{"formula": "Ga2TeS", "sg": "P-3m1", "xc": "B1WC", "calculated lowest direct band-gap energy E_dir [eV]": 0.808}
{"formula": "TaRhCoPt", "sg": "Pmmm", "xc": "SevenNet-0 (machine-learned potential)", "V/N [Å3/atom]": 14}
{"formula": "Ag2CuSn", "sg": "Fm-3m", "case": "at 4 GPa", "xc": "DFT (r2SCAN)", "calculated electronic band gap [eV]": 0.0}
{"formula": "Sr4Ga2C", "sg": "I41/amd", "xc": "SevenNet-l3i5 (machine-learned potential)", "Hill-averaged shear modulus GH [GPa]": 19.24, "Young's modulus (Voigt–Reuss–Hill average) [GPa]": 48.30, "elastic constant C11 [GPa]": 60.19, "elastic constant C12 [GPa]": 18.02, "elastic constant C13 [GPa]": 23.39, "elastic constant C33 [GPa]": 46.79}
{"formula": "Fe2InSi", "sg": "P4/mmm", "xc": "MS-B86bl", "V/N [Å3/atom]": 13}
{"formula": "Sc4AgGa2In", "sg": "R-3m", "case": "at 16 GPa", "xc": "MACE-MPA-0 (machine-learned potential)", "V/N [Å3/atom]": 17}
{"formula": "Co4Ag3", "sg": "R-3m", "case": "-0.75% uniaxial strain along [11-20]", "xc": "DFT (PBEsol)", "V/N [Å3/atom]": 13}
{"formula": "CeCuHf2N4", "sg": "Cmcm", "case": "+2.4% biaxial strain in the (001) plane", "xc": "DFT (PBEsol)", "net magnetization [μ_B/atom]": 0.1}